Computed values

According to HSE06 at r2SCAN's lattice, a Ga-for-Al substitution neighboring a C-for-O substitution in α-aluminum(III) oxide in R-3c (C1 geometry, q = 0) has a bond length r(C–Ga) in the defect centre of 1.896 Å.